Calculated properties

bare AlN(10-10) surface, surface Al atom (bonded to 3 N, and to Cl of the adsorbate; level with the adsorbate-free surface's top heavy atom; Al-N 1.88 to 1.94 Å, Al-adsorbate Cl 2.33 Å; one of 2 alike) beside the adsorbed product of the step TiCl4 → TiCl3* + Cl*, coverage 1.08 per nm²
functional: HSE06 ΔSCF on r2SCAN+rVV10 geometries
remark: its lab check passed, but had no case like this; the product may have lower forms
core-level Al 2p3/2 binding-energy shift (relative to the substrate's own line): 1.35 eV